DFT results

Formula  Symmetry  Functional  Remark  Result
CoIrMnSn  F-43m  PET-OMat-S (machine-learned potential)  -  arithmetic mean of the Voigt and Reuss shear moduli 68.73 GPa; aggregate Young's modulus Y (VRH) 182.6 GPa; elastic constant C11 230.8 GPa; elastic constant C12 149.9 GPa; elastic constant C44 98.00 GPa; νH 0.328
CGaMnNb  P-6m2  MACE-MPA-0 (machine-learned potential)  -  arithmetic mean of the Voigt and Reuss shear moduli 91.04 GPa; aggregate Young's modulus Y (VRH) 233.7 GPa; elastic constant C11 305.7 GPa; elastic constant C12 123.4 GPa; elastic constant C13 127.7 GPa; elastic constant C33 253.5 GPa
MgZn3C4N8  R-3m  PET-MAD-S 1.6 (machine-learned potential)  -  arithmetic mean of the Voigt and Reuss shear moduli 38.91 GPa; aggregate Young's modulus Y (VRH) 104.8 GPa; elastic constant C11 148.3 GPa; elastic constant C12 61.61 GPa; elastic constant C13 80.34 GPa; elastic constant C33 378.2 GPa
GeN4Sc2Zn  I-42m  DFT (PBEsol)  -  arithmetic mean of the Voigt and Reuss shear moduli 48.45 GPa; aggregate Young's modulus Y (VRH) 131.6 GPa; elastic constant C11 190.2 GPa; elastic constant C12 141.8 GPa; elastic constant C13 131.7 GPa
Au2NiSn  P4/mmm  MACE-MPA-0 (machine-learned potential)  -  arithmetic mean of the Voigt and Reuss shear moduli 16.83 GPa; aggregate Young's modulus Y (VRH) 47.70 GPa; elastic constant C11 94.42 GPa; elastic constant C12 82.14 GPa; elastic constant C13 90.76 GPa; elastic constant C33 217.7 GPa
HfS4Se  P2/m  rev-vdW-DF2  -  arithmetic mean of the Voigt and Reuss shear moduli 24.65 GPa; aggregate Young's modulus Y (VRH) 60.41 GPa; νH 0.225
PbSSeZn  R3m  PET-OMAD-S (machine-learned potential)  doubtful: the cell is unstable against strain in DFT  arithmetic mean of the Voigt and Reuss shear moduli 19.48 GPa; aggregate Young's modulus Y (VRH) 53.19 GPa; elastic constant C11 85.85 GPa; elastic constant C12 58.15 GPa; elastic constant C13 51.61 GPa; elastic constant C33 98.30 GPa
Hg3Se4Zn  Amm2  SOGGA11  -  arithmetic mean of the Voigt and Reuss shear moduli 17.49 GPa; aggregate Young's modulus Y (VRH) 45.34 GPa; νH 0.296; aggregate compressional wave velocity VP 3.000 km/s; transverse wave speed cT in a polycrystalline solid 1.615 km/s